DFT results

According to GGA-PBEsol, a sheet of MoReS2Se2 (remark: doubtful) has a work function of 4.09 eV. At the PW91 level, a sheet of ReTe2 shows a work function of 3.94 eV.